First-principles data

HISS predicts that missing O atom with 2 H atoms added, near the boundary of amorphous SiO2 on amorphous InGaZnO4 (6.4 Å into the amorphous InGaZnO4 from interface 1) (remark: one site in one model; the glass itself may hold the carrier; the passivant doesn't stay bonded at the defect; includes a wider rearrangement of the stack; an unsure charge correction; its depth differs with its charge; the same calculation in HSE06 missed its lab check) has a transition level above valence band of amorphous InGaZnO4 (+4/+2) of 3.42 eV.